First-principles data

## HCHO* → HCO* + H* on Mo(110) precovered with 10.7 O/nm², A = 1.12 nm²
harmonic transition-state theory on r²SCAN+rVV10//rev-vdW-DF2 results
remark: the same calculation in rev-vdW-DF2 missed its lab check on clean surfaces' barriers; the layer has a lower arrangement that the search missed
log10 of the forward rate constant in s⁻¹ at 200 °C: 4.9
log10 of the forward rate constant in s⁻¹ at 300 °C: 6.4
log10 of the forward rate constant in s⁻¹ at 400 °C: 7.4

## CCCH(O)O* → CCCHO* + O* on Ir(100)
harmonic transition-state theory on r²SCAN+rVV10//rev-vdW-DF2 results
remark: the same calculation in rev-vdW-DF2 missed its lab check on barriers
log10 of the forward rate constant in s⁻¹ at 200 °C: 10.6
log10 of the forward rate constant in s⁻¹ at 300 °C: 11.2
log10 of the forward rate constant in s⁻¹ at 400 °C: 11.5
log10 of the reverse rate constant in s⁻¹ at 300 °C, per site at unit coverages: 3.4

## surface reaction N₂(ad) → 2 N(ad) on Ru(101̄5) with coadsorbed NH (8.9 nm⁻²), A = 1.35 nm²
harmonic transition-state theory on r²SCAN+rVV10//rev-vdW-DF2 results
remark: the same calculation in rev-vdW-DF2 missed its lab check on clean surfaces' barriers; the barrier may be too high, as the path starts above the reactants' lowest state
log10 of the forward rate constant in s⁻¹ at 200 °C: 1.5
log10 of the forward rate constant in s⁻¹ at 300 °C: 3.3
log10 of the forward rate constant in s⁻¹ at 400 °C: 4.5
common logarithm of the reaction probability per surface collision from the gas phase at 300 °C, layer blocking not included: -10.2

## reaction Rh(EtCp)(cod)* → Rh(cyclo[CH2CH2CHCHCH2CHCHCH])(EtCp)* + H* on Rh(111) precovered with 7.6 O per nm², 1.57 nm² cell, cod: 1,5-cyclooctadiene
harmonic transition-state theory on RPBE//rev-vdW-DF2 results
remark: includes a transfer of charge that depends on the cell, and is probably overstated; the layer has a lower arrangement that the search missed; the layer rearranges into a higher form than its reference, and a lower one may exist; the search may have missed a lower arrangement of the layer; may be too fast, as any rise to the separated fragments isn't counted; the reactant is unbound in this method, so this means little
log10 of the forward rate constant in s⁻¹ at 200 °C: -3.5
log10 of the forward rate constant in s⁻¹ at 300 °C: -0.8
log10 of the forward rate constant in s⁻¹ at 400 °C: 1.1